First-principles data

Formula & Space group & System & Theory & me* [m_0] \\
\hline
AgAl3P2Se2 & P-4m2 & - & r2SCAN+D4 & 0.40 \\
CsHgTlCl6 & P312 & +3% uniaxial strain along [11-20], other dimensions held & r²SCAN & 1.01 \\